Rb2LaYO4 (P2/m) by mBEEF => direction-averaged hole mass mh (harmonic mean) 1.223 mₑ
trigonal Se (P3121), +1.5% shear strain between [11-20] and [0001] by rev-vdW-DF2 (remark: doubtful: it relaxed to a cell whose proportions differ from the given one's by over 8%) => direction-averaged hole mass mh (harmonic mean) 0.230 mₑ, median optical transition energy 2.290 eV, strain energy 0.594 meV/atom, shear stress τ 0.509 GPa; vs experimental value: unstrained Se (trigonal, P3121): hole mass = 1.4 m_e (density-of-states)
C4H10Se (P1, #1) by HSE06+D3(BJ) (remark: doubtful) => direction-averaged hole mass mh (harmonic mean) 3.941 mₑ
BiAlMg2O6 (R3, #146), -0.8% biaxial strain in the (0001) plane by r2SCAN meta-GGA (remark: doubtful) => direction-averaged hole mass mh (harmonic mean) 2.238 mₑ
orthorhombic barium disilicide, +0.75% biaxial strain in the (010) plane by DFT (PBEsol) => direction-averaged hole mass mh (harmonic mean) 0.461 mₑ, strain energy 0.597 meV/atom, average in-plane stress (σxx + σyy)/2 (tensile > 0) 0.459 GPa
MgSnCl6 (P312) by MGGAC (remark: doubtful) => direction-averaged hole mass mh (harmonic mean) 1.302 mₑ
C16H10ZnN4O2 (P-1, #2) by rVV10 => direction-averaged hole mass mh (harmonic mean) 2.598 mₑ
Al2Ga2SSe5 (Cm) by rev-vdW-DF2 (remark: doubtful) => direction-averaged hole mass mh (harmonic mean) 0.444 mₑ
NaLi2AgI4 (Aem2) by DFT (PBEsol) => direction-averaged hole mass mh (harmonic mean) 1.058 mₑ, G_VRH 3.45 GPa, Hill Young's modulus EH 9.70 GPa, largest normal-mode wavenumber at the simulation cell's Brillouin-zone center 308.9 cm^-1, relative energy vs. I-42m ordering -0.615 meV/atom, polycrystalline Poisson's ratio ν (Hill average) 0.405
H6FeO3F3 (R3m, #160) by r2SCAN meta-GGA (remark: not the ground state) => direction-averaged hole mass mh (harmonic mean) 3.134 mₑ, highest spin moment of any atom 4.265 Bohr magnetons, median optical transition energy 11.74 eV
H8N2ClF (F-43m), at 7.5 GPa by DFT (PBEsol) => direction-averaged hole mass mh (harmonic mean) 1.328 mₑ
hafnium oxide (HfO2) (P42/nmc, #137), +0.8% uniaxial strain along [110] by DFT (PBEsol) (remark: doubtful) => direction-averaged hole mass mh (harmonic mean) 1.664 mₑ
C5H4N2O2 (P21/m, #11) by HSE06+D3 (remark: doubtful) => direction-averaged hole mass mh (harmonic mean) 6.656 mₑ
potassium pentaselenide (K2Se5) (C2/m, #12), at 1 GPa by DFT-LDA => direction-averaged hole mass mh (harmonic mean) 0.426 mₑ
double perovskite TaLaCa2O6 by r2SCAN meta-GGA => direction-averaged hole mass mh (harmonic mean) 3.072 mₑ
TiHfYKO6 (F-43m, #216), at 8 GPa by r2SCAN meta-GGA (remark: doubtful) => direction-averaged hole mass mh (harmonic mean) 1.199 mₑ
ordered Cs0.25Li0.75TaS3 (Im-3, #204) by N12 (remark: doubtful: the gap is so narrow that the bands may be inverted) => direction-averaged hole mass mh (harmonic mean) 0.115 mₑ
anti-Ruddlesden–Popper Bi2Ca4O, +1% uniaxial strain along [100] by r2SCAN meta-GGA => direction-averaged hole mass mh (harmonic mean) 0.227 mₑ, strain energy 0.662 meV/atom, uniaxial tensile stress (negative in compression) 0.890 GPa
Ni2PbBr6 (P-31m, #162) by r2SCAN+rVV10 => direction-averaged hole mass mh (harmonic mean) 1.992 mₑ, G_VRH 7.94 GPa, Hill Young's modulus EH 21.27 GPa, elastic stiffness constant C11 64.07 GPa, elastic stiffness constant C12 24.53 GPa, elastic stiffness constant C13 7.42 GPa
ordered Tl2CTe2.5Se0.5 (C2, #5) by vdW-DF => direction-averaged hole mass mh (harmonic mean) 0.639 mₑ
ThZrTiO6 (Cm), +0.8% uniaxial strain along [100] by r2SCAN meta-GGA (remark: doubtful) => direction-averaged hole mass mh (harmonic mean) 1.569 mₑ
NaBeAs (P4/nmm) by DFT (PBEsol) => direction-averaged hole mass mh (harmonic mean) 0.267 mₑ, G_VRH 32.21 GPa, Hill Young's modulus EH 78.90 GPa, elastic stiffness constant C11 120.9 GPa, elastic stiffness constant C12 19.88 GPa
Ga2SeTe2 (Imm2, #44), +2.25% uniaxial strain along [100] by HSE06 hybrid DFT (remark: doubtful) => direction-averaged hole mass mh (harmonic mean) 0.446 mₑ
AuGaOS (P21/c) by HLE16 => direction-averaged hole mass mh (harmonic mean) 4.539 mₑ, median optical transition energy 6.703 eV
SrBi2S4 (R-3m) by LDA (VWN) => direction-averaged hole mass mh (harmonic mean) 0.910 mₑ
HfTeHI (R3m, #160), +4.5% shear strain between [1-100] and [0001] by rVV10 => direction-averaged hole mass mh (harmonic mean) 0.614 mₑ, strain energy 1.668 meV/atom, shear stress τ 0.540 GPa
ordered Au2Cd0.5Hg0.5Br4 (Amm2, #38) by DFT (PBEsol) (remark: doubtful: it relaxed to a cell whose proportions differ from the given one's by over 8%) => direction-averaged hole mass mh (harmonic mean) 0.854 mₑ, median optical transition energy 5.291 eV
AgNaSe (Cmme, #67) by r2SCAN meta-GGA => direction-averaged hole mass mh (harmonic mean) 1.057 mₑ
K4Na2SbBi (P-6m2) by DFT (PBEsol) (remark: doubtful: the gap is so narrow that the bands may be inverted) => direction-averaged hole mass mh (harmonic mean) 0.330 mₑ
C8H12S4 (P-1), at 0.5 GPa by HSE06+D3 (remark: doubtful) => direction-averaged hole mass mh (harmonic mean) 2.074 mₑ
C6BrI2N3O6 (C2) by rVV10 => direction-averaged hole mass mh (harmonic mean) 1.725 mₑ
K2CeAg2S4 (C2/m), -4.5% uniaxial strain along [001] by r2SCAN meta-GGA (remark: doubtful) => direction-averaged hole mass mh (harmonic mean) 1.071 mₑ